## ZrTiSn2S8 (space group P2/m), P-for-S substitution (PS) (next to 2 Sn and 1 Ti), 1 in every 16 substituted
HSE06+D3(BJ) results
electronic density of states near the Fermi level (within about 0.4 eV): 0.149 states/eV per atom

## LaTiGe(100) surface (space group P4/nmm), slab thickness = 6.2 Å
DFT-PBEsol results
mean nearest-neighbour distance: 2.773 Å
distance between the top and bottom atomic planes of the slab: 4.269 Å
minimum interatomic distance: 2.586 Å

## ReCr2O6(001) surface (space group P42/mnm), slab thickness = 9.0 Å
r2SCAN+rVV10 results
largest local magnetic moment (spin contribution): 2.556 μB

## Ga2AlB2As5 (space group Cm)
DFT-r2SCAN results
lattice parameter a: 19.75 Å
lattice parameter b: 3.740 Å
lattice constant c: 5.296 Å